Cs1 O8 Rb1 S2 Sr1 in R3m, on the lattice of CsRbSrSe2O8 | DFT-LDA | theoretical direct band gap: 5.082 eV
Ga2 Se2 Zn1 in R-3m | HSE06 hybrid DFT (remark: doubtful: it relaxed to a cell whose proportions differ from the given one's by over 8%) | theoretical direct band gap: 1.874 eV | harmonic average of the effective mass of holes over crystal directions: 0.659 mₑ
ordered Mg0.5Zn0.5Se in R3m, at 3 GPa | revTPSS | theoretical direct band gap: 2.035 eV
Ba1 Mg1 Se2 in Cmcm | HSE06 hybrid DFT | theoretical direct band gap: 3.078 eV